First-principles data

Within rev-vdW-DF2, Al grown pseudomorphically on the clean (100) surface of cubic TaN (remark: the same calculation in r2SCAN+rVV10 missed its lab check on wetting; depends on the slab's thickness, as the crystal is unstable; a soft, vacancy-free slab, unlike the real crystal; the slab's layers can slide, which moves energies by 0.2 eV) is found to have a ΔE per atom for adding monolayer 1 from unstrained bulk metal (< 0 for wetting) of 0.03 eV, a Δγ = (E_ML/sub − E_sub − N E_bulk)/A of 0.05 J/m² and an average energy per atom to desorb the whole first monolayer as free atoms of 3.32 eV.